Within DFT (r2SCAN), tetragonal lanthanum vanadate (I4<sub>1</sub>/amd) (at 4.5 GPa) is found to have a static permittivity of 11.1.
MgTe (Cm) was studied in DFT (r2SCAN), where its static permittivity equals 7.3. In experiments on MgTe (β, wurtzite, P63mc), the static permittivity is 6.1.
GaAlB<sub>3</sub>N<sub>5</sub> (R3m) (ε<sub>biax</sub> = +1.5% in the (0001) plane) was studied in DFT-PBEsol, where its static permittivity equals 10.3.
SnGeSi<sub>2</sub>O<sub>8</sub> (Immm) was studied in DFT-PBEsol, where its static permittivity equals 14.2.
Hg<sub>2</sub>SiSeS<sub>3</sub> (P1) was studied in DFT (r2SCAN), where its static permittivity equals 16.0.
Within DFT-PBEsol, CaLa<sub>2</sub>SnO<sub>6</sub> (R3) (constrained to the PbLa<sub>2</sub>SnO<sub>6</sub> lattice) is found to have a static permittivity of 21.8.
Within DFT-PBEsol, LiCaYF6 (P3) is found to have a static permittivity of 12.5.
Within DFT (r2SCAN), gurimite (barium orthovanadate) (-1.5% uniaxial strain parallel to [1-100]) is found to have a static permittivity of 18.3. In the lab, unstrained Ba3V2O8 (R-3m) shows a static permittivity of 13 (ceramic, at microwave frequency).
Within DFT-PBEsol, BaCaGa<sub>4</sub>O<sub>8</sub> (Imm2) (at 10 GPa) is found to have a static permittivity of 10.3.
Al<sub>3</sub>GaO<sub>6</sub> (Pc) was studied in DFT (r2SCAN), where its static permittivity equals 12.8.
chalcopyrite magnesium silicon arsenide (at 0.5 GPa) was studied in DFT-PBEsol (remark: doubtful), where its static permittivity equals 12.4.
Within DFT-PBEsol, cesium zirconium chloride (P-3m1) is found to have a static permittivity of 8.2.